Compound & Case & Functional & Remark & Log10 of the reaction probability per collision from the gas (300 °C, if the layer doesn't block it) \\
\hline
elementary step (CH₃)₂NNH₂* → N(CH₃)₂* + NH₂* on the Mo(110) surface precovered by acetylacetonate (2.3 per nm²) & 1.75 nm² cell, acac: acetylacetonate & harmonic transition-state theory on RPBE//rev-vdW-DF2 & the layer has a lower arrangement that the search missed; any barrier to entering the layer is left out; may be too fast, as any rise to the separated fragments isn't counted & -14.5 \\
the reaction CH3CH2I* → CH2CH2I* + H* on Ru(0001) precovered with 0.6 cymene per nm² & 1.59 nm² cell, cymene: p-cymene & harmonic transition-state theory on RPBE//rev-vdW-DF2 & any barrier to entering the layer is left out; the saddle is mainly another motion than the bond's breaking; may be too fast, as any rise to the separated fragments isn't counted; a reactant or product has no intact minimum; further bonds break past the saddle & -2.2 \\